First-principles data

## the gas-phase reaction Nb(NEt2)5 + NH3 → Nb(NH2)(NEt2)4 + HNEt2
PBE0-D3(BJ) results
magnitude of the imaginary vibrational frequency at the first-order saddle point: 1312 cm⁻¹
length of the N-H bond being cleaved at the first-order saddle point: 1.283 Å
length of the Nb-N bond being cleaved at the first-order saddle point: 2.342 Å
dTS(N-H), forming bond: 1.299 Å
dTS(Nb-N), forming bond: 2.289 Å

## gas-phase reaction SeH(OiPr) → SeH(OH) + propene
PBE0-D3(BJ) results
magnitude of the imaginary vibrational frequency at the first-order saddle point: 1458 cm⁻¹
length of the C-H bond being cleaved at the first-order saddle point: 1.333 Å
length of the O-C bond being cleaved at the first-order saddle point: 2.038 Å
dTS(O-H), forming bond: 1.288 Å

## gas-phase reaction Al(CH2CHCH2)I2 → AlI + CH2CHCH2I
PBE0-D3(BJ) results
remark: a bond opens before this saddle, over an unknown barrier
ν‡ (magnitude of the imaginary frequency): 199 cm⁻¹
transition-state Al–I bond length for the bond being broken: 3.121 Å
transition-state Al–C bond length for the bond being broken: 3.443 Å
dTS(C-I), forming bond: 2.284 Å

## gas-phase reaction Mo(OtBu)4 → Mo(OH)(OtBu)3 + Me2C=CH2
ωB97M-V results
remark: a ground state's spin is unsure; the program warned about an electronic state
magnitude of the imaginary vibrational frequency at the first-order saddle point: 786 cm⁻¹
length of the C-H bond being cleaved at the first-order saddle point: 1.191 Å
length of the O-C bond being cleaved at the first-order saddle point: 2.458 Å
dTS(O-H), forming bond: 1.567 Å

## gas-phase reaction Si(nPr)Cl3 + H2O → SiCl3(OH) + C3H8
PBE0-D3(BJ) results
magnitude of the imaginary vibrational frequency at the first-order saddle point: 1326 cm⁻¹
length of the O-H bond being cleaved at the first-order saddle point: 1.148 Å
length of the Si-C bond being cleaved at the first-order saddle point: 2.137 Å
dTS(C-H), forming bond: 1.446 Å
dTS(Si-O), forming bond: 1.786 Å

## the gas-phase reaction GeH3F → GeH2 + HF
PBE0-D3(BJ) results
magnitude of the imaginary vibrational frequency at the first-order saddle point: 1362 cm⁻¹
length of the Ge-H bond being cleaved at the first-order saddle point: 1.633 Å
length of the Ge-F bond being cleaved at the first-order saddle point: 2.042 Å
dTS(F-H), forming bond: 1.255 Å

## the gas-phase reaction Rh(MeCp)(cod) + H2 → RhH(cod) + MeCpH, cod: 1,5-cyclooctadiene
PBE0-D3(BJ) results
magnitude of the imaginary vibrational frequency at the first-order saddle point: 1098 cm⁻¹
length of the cleaving H-H bond at the saddle point: 1.177 Å
length of the Rh-C bond being cleaved at the first-order saddle point: 2.718 Å
dTS(C-H), forming bond: 1.437 Å
dTS(Rh-H), forming bond: 1.633 Å

## gas-phase reaction Ir(EtCp)(CO)2 + H2 → IrH(CO)2 + EtCpH
PBE0-D3(BJ) results
magnitude of the imaginary vibrational frequency at the first-order saddle point: 1183 cm⁻¹
length of the cleaving H-H bond at the saddle point: 1.162 Å
length of the Ir-C bond being cleaved at the first-order saddle point: 2.875 Å
dTS(C-H), forming bond: 1.479 Å
dTS(Ir-H), forming bond: 1.676 Å